r²SCAN run on Mg2Pd4AuTe [R-3m] finished: real part of the dielectric constant at a wavelength of 633 nm = -1.1, ε2 at 633 nm = 12
r²SCAN run on BiAuAg6 [P4/mmm, tetragonal] finished: real part of the dielectric constant at a wavelength of 633 nm = -15, ε2 at 633 nm = 11
r²SCAN run on Al2CuBa [R3m, rhombohedral] finished: real part of the dielectric constant at a wavelength of 633 nm = 1.3, ε2 at 633 nm = 14
r²SCAN run on SnInSc4N2 [P-6m2, hexagonal] finished: real part of the dielectric constant at a wavelength of 633 nm = -2.5, ε2 at 633 nm = 13